Calculated properties

RuSi2 (Fm-3m) was studied in GGA-PBE, where its formation energy equals -0.23 eV per atom. Experiment gives RuSi2 (phase not stated) a formation enthalpy of -16 kcal/mol, or -0.231 eV/atom (298 K).

Mo$_2$S$_3$Se (P3m1) was studied in LDA (remark: doubtful: it includes the strain energy of another functional's geometry), where its formation energy equals -0.99 eV per atom.

ZrH$_4$ (Cmcm) was studied in GGA-PBEsol, where its formation energy equals -0.21 eV per atom.

Within PET-OMAD-S (machine-learned potential), HgBe$_2$SeTe$_2$ (I-4m2) is found to have a formation energy of -0.33 eV per atom.

Within MACE-MPA-0 (machine-learned potential), TiZrC2 (P4/mmm) is found to have a formation energy of -0.77 eV per atom.

Within r²SCAN, YbSnWO$_6$ (P4mm) (remark: doubtful: it includes the strain energy of another functional's geometry) is found to have a formation energy of -2.40 eV per atom.

PtSnMoS6 (P3m1) was studied in rev-vdW-DF2, where its formation energy equals -0.52 eV per atom.

AlB$_5$As$_6$ (P-6m2) was studied in PET-OMAD-S (machine-learned potential) (remark: doubtful: it includes the strain energy of another functional's geometry), where its formation energy equals 0.66 eV per atom.

Ru2Co3Ni3 (P4mm) was studied in MACE-MPA-0 (machine-learned potential), where its formation energy equals 0.14 eV per atom.

Co$_3$InO$_6$ (R3) was studied in WC (remark: doubtful: it includes the strain energy of another functional's geometry), where its formation energy equals -1.15 eV per atom.

Hf$_3$NbO$_8$ (Amm2) was studied in LDA (remark: doubtful: it includes the strain energy of another functional's geometry), where its formation energy equals -3.60 eV per atom.

Within GGA-PBE, Mn$_3$Co$_{20}$C$_6$ (Fm-3m) is found to have a formation energy of 0.10 eV per atom.

Cd$_2$SeTe (P3m1) was studied in GGA-PBE, where its formation energy equals -0.52 eV per atom.

SnSiO4 (P21) was studied in GGA-PBE, where its formation energy equals -1.98 eV per atom.

Within PBE+D3(BJ), SnCuO2 (P4mm) is found to have a formation energy of -0.79 eV per atom.

SrCaRu$_2$O$_6$ (I-42m) was studied in GGA-PBEsol, where its formation energy equals -1.90 eV per atom.